First-principles data

At the hybrid DFT (HSE06) level, substitutional indium on the dysprosium site in cubic Dy2O3 (Wyckoff site 8a, coordination number 6 with O ligands, mean distance 2.28 Å, each chemical potential equal to the energy per atom of the pure element) (remark: the guest's 4f shell is frozen; not checked against measurements) shows an E_form (EF at midgap) of 5.15 eV, a stable charge state q at midgap EF of 0.00 e, an E_f(q = 0, EF = E_VBM) of 5.15 eV and an E_f(q = -2, EF = E_VBM) of 14.99 eV.
According to rev-vdW-DF2 with HSE06 band edges, substitutional tin on the yttrium site in trigonal YOF (μi = μi(pure element) for every species) (remark: not checked against measurements) has an E_form (EF at midgap) of 6.86 eV and a stable charge state q at midgap EF of 1 e.
At the r²SCAN+rVV10 with HSE06 band edges level, interstitial Ta in AlSb in F-43m (with the pure elements as reservoirs) (remark: a lower state may be missing; not checked against measurements) shows an E_form (EF at midgap) of 3.31 eV and a stable charge state q at midgap EF of 1 e.
At the hybrid DFT (HSE06) level, interstitial O in CuAu-ordered GaAlAs2 in P-4m2 (an ordered alloy, with the pure elements as reservoirs) (remark: a lower state may be missing; not checked against measurements) shows an E_form (EF at midgap) of -1.35 eV, a stable charge state q at midgap EF of 0.00 e, an E_f(q = 0, EF = E_VBM) of -1.35 eV and an E_f(q = -2, EF = E_VBM) of 1.00 eV.
At the hybrid DFT (HSE06) level, sodium at an interstitial site in GaP (μi = μi(pure element) for every species) (remark: a lower state may be missing; not checked against measurements) shows an E_form (EF at midgap) of 1.46 eV, a stable charge state q at midgap EF of 1 e and an E_f(q = +1, EF = E_VBM) of 0.33 eV.
At the rev-vdW-DF2 with HSE06 band edges level, substitutional fluorine on the oxygen site in cubic Y2O3 in Ia-3 (μi = μi(pure element) for every species) (remark: not checked against measurements) shows an E_form (EF at midgap) of -0.88 eV and a stable charge state q at midgap EF of 1 e.
According to r²SCAN with HSE06 band edges, substitutional magnesium on the titanium site in tetragonal perovskite TiBaO3 (μi = μi(pure element) for every species) (remark: the perfect host is probably unstable at 0 K; not checked against measurements) has an E_form (EF at midgap) of 3.81 eV and a stable charge state q at midgap EF of -2 e.
According to rev-vdW-DF2 with HSE06 band edges, arsenic at an interstitial site in molybdenite (MoS2) in P63/mmc (μi = μi(pure element) for every species) (remark: a lower state may be missing; not checked against measurements) has an E_form (EF at midgap) of 4.20 eV and a stable charge state q at midgap EF of -1 e.
According to r²SCAN with HSE06 band edges, substitutional chromium on the gallium site in β-Ga2O3 in C2/m (Wyckoff letter i, multiplicity 4, first shell of 6 O, mean neighbour distance 2.00 Å, atoms exchanged with the pure elements) (remark: not checked against measurements) has an E_form (EF at midgap) of -0.88 eV and a stable charge state q at midgap EF of 0.00 e.
According to hybrid DFT (HSE06), substitutional silver on the hafnium site in baddeleyite-type HfO2 (μi = μi(pure element) for every species) (remark: a hybrid suits this metal reservoir poorly; not checked against measurements) has an E_form (EF at midgap) of 11.41 eV, a stable charge state q at midgap EF of -2 e, an E_f(q = +1, EF = E_VBM) of 13.54 eV, an E_f(q = 0, EF = E_VBM) of 14.18 eV, an E_f(q = -1, EF = E_VBM) of 15.01 eV and an E_f(q = -2, EF = E_VBM) of 17.09 eV.
According to hybrid DFT (HSE06), argon at an interstitial site in cubic diamond (C) (μi = μi(pure element) for every species) (remark: a lower state may be missing; not checked against measurements) has an E_form (EF at midgap) of 27.53 eV, a stable charge state q at midgap EF of 0.00 e, an E_f(q = +2, EF = E_VBM) of 25.27 eV, an E_f(q = +1, EF = E_VBM) of 26.16 eV and an E_f(q = 0, EF = E_VBM) of 27.53 eV.
At the r²SCAN with HSE06 band edges level, substitutional sodium on the titanium site in anatase (TiO2) (μi = μi(pure element) for every species) (remark: not checked against measurements) shows an E_form (EF at midgap) of 8.74 eV and a stable charge state q at midgap EF of -3 e.
At the r²SCAN with HSE06 band edges level, substitutional boron on the oxygen site in tetragonal GeO2 (μi = μi(pure element) for every species) (remark: an unsure finite-size correction; not checked against measurements) shows an E_form (EF at midgap) of 3.63 eV and a stable charge state q at midgap EF of 4 e.
At the r²SCAN with HSE06 band edges level, substitutional calcium on the silicon site in beta-Si3N4 (μi = μi(pure element) for every species) (remark: not converged with the cell's size; not checked against measurements) shows an E_form (EF at midgap) of 3.52 eV and a stable charge state q at midgap EF of -2 e.
According to r²SCAN+rVV10 with HSE06 band edges, B on Te's site in ZnTe in F-43m (with the pure elements as reservoirs) (remark: not checked against measurements) has an E_form (EF at midgap) of 4.58 eV and a stable charge state q at midgap EF of -2 e.
According to hybrid DFT (HSE06), substitutional aluminum on the zirconium site in ferroelectric orthorhombic ZrO2 (μi = μi(pure element) for every species) (remark: a hybrid suits this metal reservoir poorly; not checked against measurements) has an E_form (EF at midgap) of 3.54 eV, a stable charge state q at midgap EF of -1 e, an E_f(q = +1, EF = E_VBM) of 3.55 eV and an E_f(q = -1, EF = E_VBM) of 6.31 eV.